Simulation summary

r2SCAN predicts that B1 HfC (under an applied pressure of 12 GPa) has a computed band gap of 0.00 eV.